Computed values

Q: What does HSE12 give for TiMoS2Te2 [P-6m2]?
A: The density of states within about 0.2 eV of the Fermi energy is 0.237 states/eV per atom.

Q: What does SevenNet-l3i5 (machine-learned potential) give for tungsten ditelluride (WTe₂) [P6₃/mmc] (remark: doubtful: it includes the strain energy of another functional's geometry)?
A: The enthalpy of formation is -0.1 eV per atom.
When WTe2 (Pmn21) is measured, the formation enthalpy is -38 kJ/mol (single crystal, 298.15 K, fluorine combustion calorimetry).

Task: estimate the r2SCAN+SOC result for intermetallic Zr₃Rh₂Ga₄ [P6̄].
Answer: density of states within about 0.2 eV of the Fermi energy 0.349 states/eV per atom

Q: What does PBEsol give for Ba₂Sb₂O₇ [C2/m] (remark: doubtful)?
A: The m_h* (harmonic average over directions) is 1.780 m_0.

Q: What does PET-OMat-S (machine-learned potential) give for intermetallic W₂Co₃Cu [R3̄m] (remark: without LO-TO splitting)?
A: The highest optical phonon frequency at Γ is 418 cm^-1.

Task: estimate the BEEF-vdW result for intermetallic Ta₂Ru₃ [C2/m].
Answer: density of states within about 0.2 eV of the Fermi energy 0.982 states/eV per atom

Task: estimate the LAK result for barium aluminum tin oxide (BaAl₂Sn₂O₈) [P3̄].
Answer: conduction-band effective mass 0.45 m_0

Q: What does PBEsol give for MgAgInSe₂S [P1] (56% unlike-species pairs, P1 ordering)?
A: The relative energy E_rel (reference: Cm ordering) is -14.41 meV/atom.

Task: estimate the PBEsol result for AlSb [Cm].
Answer: minimum Al–neighbor distance d_min 2.714 Å

Task: estimate the MGGAC result for Pb2CoNbO6 [Fm-3m].
Answer: calculated smallest valence-to-conduction band gap at the same k-point 1.672 eV

Task: estimate the TASK result for YAlO₂S [P4mm] (-1.2% isotropic strain within the (001) plane).
Answer: median photon energy hν for optical transitions 9.785 eV

Q: What does PBEsol give for intermetallic VPd₇ [Fm3̄m]?
A: The volume per atom is 14 Å³ per atom.

Q: What does r2SCAN give for WTiSi2C4 [P3m1] (P3m1 order with 10% unlike pairs)?
A: The density of states within about 0.4 eV of the Fermi energy is 0.283 states/eV per atom and the total energy minus that of the P3m1 configuration in which 20% of pairs are unlike is 7.335 meV/atom.

Task: estimate the HSE06 result for rubidium silver gold sulfide (RbAg₂AuS₂) [C2/m] (67% unlike-species pairs, C2/m ordering).
Answer: unit-cell parameter a 10.58 Å, b 5.881 Å, length of lattice vector c 5.967 Å, ρ 5.029 g cm⁻³ and average distance from each atom to its closest neighbor 2.571 Å

Q: What does PET-OMat-S (machine-learned potential) give for intermetallic Ti₃Ru₂Al [P4/mmm] (with the lattice vectors of Ti₃Cu₂Al)?
A: The stiffness matrix element C44 is 49.21 GPa, the Poisson's ratio from the Hill-averaged bulk and shear moduli is 0.345, the polycrystalline longitudinal elastic wave velocity v_l is 5.649 km s⁻¹, the polycrystalline transverse sound velocity is 2.747 km s⁻¹ and the Debye temperature derived from elastic moduli is 372.8 K.

Task: estimate the r2SCAN+SOC result for PbCd₂SeTe₂ [P3m1] (at 1 GPa).
Answer: calculated E_gap 0.4 eV

Q: What does r2SCAN give for indium(III) oxide (In₂O₃) [C2/m]?
A: The calculated E_gap is 1.2 eV.
In experiments on In2O3 (bixbyite), the band gap is 2.7 eV (approximate, at zone centre, ARPES).

Q: What does HSE12 give for strontium copper zinc germanide (SrCuZnGe₂) [I4̄m2]?
A: The density of states within about 0.2 eV of the Fermi energy is 0.166 states/eV per atom, the arithmetic mean of the Voigt and Reuss shear moduli is 51.42 GPa, the polycrystalline Young's modulus (Hill) is 123.6 GPa, the stiffness matrix element C11 is 138.7 GPa, the stiffness matrix element C12 is 25.72 GPa and the stiffness matrix element C13 is 39.56 GPa.

Q: What does PET-MAD-S 1.6 (machine-learned potential) give for ordered ScTe₀.₇₅Se₀.₂₅ [Cmmm] (uniaxial [100] strain of +1.2%)?
A: The volume per atom is 24 Å³ per atom.

Q: What does PBEsol give for anti-CdI2-type CTa₂ (at 5 GPa)?
A: The density of states within about 0.2 eV of the Fermi energy is 0.234 states/eV per atom and the average electron speed at the Fermi level is 4.452 10⁵ m/s.

Q: What does BLYP give for ordered Ga₀.₆In₀.₄ [R3̄m] (remark: doubtful: it includes the strain energy of another functional's geometry)?
A: The enthalpy of formation is 0.1 eV per atom.

Task: estimate the EAM (force field) result for D019 MoCo₃ (+0.5% isotropic strain within the (0001) plane).
Answer: strain energy 0.571 meV/atom and average in-plane stress (tensile positive) 1.501 GPa

Q: What does r2SCANh give for Ag₂HfSO₆ [Fm3̄m] (at 10 GPa)?
A: The volume per atom is 10 Å³ per atom.

Q: What does PBEsol give for beta-aluminum titanate [Cmcm]?
A: The conduction-band effective mass is 2.45 m_0.